formula, case, theory, remark, result
α-quartz SiO2, "Pt_i, q = 0", r2SCAN, -, average Bader charge of 2 Si atoms 3.0 Å from the defect center 3.23 e; Bader charge of one O atom 3.2 Å from the defect center -1.62 e; Bader charge of one Si atom 3.3 Å from the defect center 3.23 e; Bader charge of one O atom 3.3 Å from the defect center -1.60 e; average Bader charge of 2 O atoms 3.4 Å from the defect center -1.62 e; Bader charge of one O atom 3.6 Å from the defect center -1.61 e
"bare Si(100), with buckled dimers (p(2×2))", "surface Si atom (bonded to 3 Si, and to N of the adsorbate; 0.4 Å below the adsorbate-free surface's top heavy atom; one of 2 alike) beside intact adsorbed HfCp(NMe2)3, coverage 0.85 per nm²", r2SCAN on r2SCAN+rVV10 geometries, "partly dissociated, with a bond stretched by over 18%", "Bader atomic charge q(Si) in the electronic ground state 0.39 e; QTAIM charge of Si in the presence of the core hole, including the hole's charge -0.53 e; peak-to-peak variation of the initial-state silicon 2p3/2 shift among like atoms 0.08 eV"